| Compound | Case | Functional | Remark | Result |
|---|---|---|---|---|
| the reaction AlH2(hfac)* → AlH(hfac)* + H* on Rh(111) | hfac: hexafluoroacetylacetonate | rev-vdW-DF2 | this method missed its lab check; the barrier may be too low, as DFT didn't follow the whole path | activation energy from the adsorbed reactant 0.03 eV; apparent activation energy relative to the gas-phase reactant -3.05 eV |
| the reaction MoF* → Mo* + F* on Mo(110) precovered with 8.9 C per nm² | 1.12 nm² cell | optB88-vdW//rev-vdW-DF2 | the same calculation in rev-vdW-DF2 missed its lab check on clean surfaces' barriers; the surface itself rearranges; the layer rearranges into a higher form than its reference, and a lower one may exist; the layer has a lower arrangement that the search missed; the barrier may be too high, as the path starts above the reactants' lowest state; may include a further rebuilding of the surface; the barrier may be too low, as DFT didn't follow the whole path | activation energy from the adsorbed reactant 0.90 eV |
| decomposition of surface-bound RuCl(CO)3 to surface-bound RuCl(CO)2 and CO on aluminum-terminated RuAl(100) | - | r²SCAN+rVV10//rev-vdW-DF2 | the same calculation in rev-vdW-DF2 missed its lab check; the saddle has no imaginary mode on a rigid slab | activation energy from the adsorbed reactant 0.59 eV |
| SiF2(a) → SiF(a) + F(a) on the W(110) facet | - | RPBE//rev-vdW-DF2 | - | activation energy from the adsorbed reactant 0.18 eV; apparent activation energy relative to the gas-phase reactant -1.82 eV |
| the reaction CCHCHCHC* → CCHCCHC* + H* on Co(0001) | - | r²SCAN+rVV10//rev-vdW-DF2 | the same calculation in rev-vdW-DF2 missed its lab check; its magnetic state may differ from rev-vdW-DF2's | activation energy from the adsorbed reactant 1.30 eV |
| CH2ICHO(a) → CH2ICO(a) + H(a) on the Ru(0001) facet | - | r²SCAN+rVV10//rev-vdW-DF2 | the same calculation in rev-vdW-DF2 missed its lab check; a reactant or product has no intact minimum; further bonds break past the saddle | activation energy from the adsorbed reactant 0.12 eV; apparent activation energy relative to the gas-phase reactant -2.36 eV |
| the reaction PtF6* → PtF5* + F* on Si-terminated PtSi(011) (axes b < a < c) | - | rev-vdW-DF2 | this method missed its lab check; it probably has a faster way to split; further bonds break past the saddle | activation energy from the adsorbed reactant 0.02 eV; apparent activation energy relative to the gas-phase reactant -6.39 eV |
| RuH2* → RuH* + H* on Ru/Si-terminated RuSi(110) with the CsCl structure | - | optB88-vdW//rev-vdW-DF2 | the same calculation in rev-vdW-DF2 missed its lab check | activation energy from the adsorbed reactant 0.51 eV |
| Ti(NH3)Cl4(a) → Ti(NH3)Cl3(a) + Cl(a) on TiN(100)-N/Ti | - | rev-vdW-DF2 | this method missed its lab check | activation energy from the adsorbed reactant 0.98 eV |
| C2H2(a) → CHC(a) + H(a) on RhAl(110)-Al/Rh | - | RPBE//rev-vdW-DF2 | - | activation energy from the adsorbed reactant 1.53 eV; apparent activation energy relative to the gas-phase reactant -0.17 eV |
| H-loss step HCO* → CO* + H* on the ScSi(010) slab (Sc/Si-terminated, bulk cell edges c < a < b) | - | optB88-vdW//rev-vdW-DF2 | the same calculation in rev-vdW-DF2 missed its lab check; the program warned about an electronic state | activation energy from the adsorbed reactant 0.67 eV |
| the reaction CH3NC* → CH3* + CN* on Mo/N-terminated β-Mo2N(001) | - | optB88-vdW//rev-vdW-DF2 | the same calculation in rev-vdW-DF2 missed its lab check | activation energy from the adsorbed reactant 1.29 eV |
| the reaction BN(C(CH3)(NCH3))(CH3)* → Me-amd* + B* on Cu(111) | Me-amd: N,N'-dimethylacetamidinate | optB88-vdW//rev-vdW-DF2 | the same calculation in rev-vdW-DF2 missed its lab check | activation energy from the adsorbed reactant 2.14 eV |
| dissociation of SiH2F* into SiH2* and F* on Si-terminated hexagonal MoSi2(10-11) | - | r²SCAN+rVV10//rev-vdW-DF2 | the same calculation in rev-vdW-DF2 missed its lab check; the surface itself rearranges; a pose with a barely broken bond is lower; further bonds break past the saddle | activation energy from the adsorbed reactant 0.05 eV |
| the reaction CHC(O)O* → CO2* + CH* on Ir(111) | - | optB88-vdW//rev-vdW-DF2 | the same calculation in rev-vdW-DF2 missed its lab check | activation energy from the adsorbed reactant 0.65 eV |
| the reaction SiBr* → Br* + Si* on Si-terminated TiSi(210) (axes b < c < a) | - | r²SCAN+rVV10//rev-vdW-DF2 | the same calculation in rev-vdW-DF2 missed its lab check | activation energy from the adsorbed reactant 0.09 eV |